Within ωB97M-V/C-PCM//B3LYP-D4, the aqueous cleavage of the Si-C bond of SiF3-CH2SiH3 (a cluster model of SiC or SiCO) by water (helped by ethylenediamine) (1 M etchant, 3 more waters treated explicitly, associative channel) (remark: this method missed its lab check) is found to have a Gibbs free energy barrier at 25 °C (largest rise from the reactants or any preceding minimum) of 138.0 kJ/mol and a log10 of the reaction rate per bond in 1/s from the Eyring equation at 25 °C with 1 M etchant of -11.4.

Within ωB97M-V/SMD//B3LYP-D4, Ti–O bond cleavage in Ti(OH)3-OTi(OH)3 (TiO2 cluster model) by HF2⁻ and NH4⁺ in aqueous solution (extra explicit H2O: 3, etchant: 1 M and pre-associated, path: alternative to the lowest found, first step: metal binds the incoming group) (remark: this method missed its lab check; the metal has fewer neighbors than in many solids, so may react far more easily than its film; the metal may hold too few waters; ωB97M-V's barriers on metals are below measured ones; forms with a further bridge, which can be much lower, were left out) is found to have a Gibbs free energy barrier at 25 °C (largest rise from the reactants or any preceding minimum) of 61.7 kJ/mol.

Within DLPNO-CCSD(T)/CBS//B3LYP-D4 plus ωB97M-V/SMD solvation, the aqueous cleavage of the Si-O bond of Si(OH)2F-OH by HF2⁻ with NH4⁺ (explicit solvation by 3 extra waters, 1 molar etchant in preassociated form, associative channel) (remark: this method missed its lab check) is found to have a Gibbs free energy barrier at 25 °C (largest rise from the reactants or any preceding minimum) of 34.8 kJ/mol and a log₁₀(k_TST/s⁻¹) per bond (25 °C, [preassociated etchant] = 1 M) of 6.7.

Sc-O bond breaking by H3PO4(aq) in Sc2O3 modeled as a Sc(OH)2(H2O)-OSc(OH)2(H2O) cluster (3 additional explicit waters, etchant concentration 1 mol/L, via initial coordination of the entering group to the metal) was studied in PBE0-D3(BJ)/SMD//B3LYP-D4 (remark: this method missed its lab check; the metal has fewer neighbors than in many solids, so may react far more easily than its film; the metal may hold too few waters; ωB97M-V's barriers on metals are below measured ones; forms with a further bridge, which can be much lower, were left out), where its overall free-energy barrier ΔG‡ (25 °C, largest climb from the reactants or any earlier minimum, even an off-pathway one) equals 47.8 kJ/mol.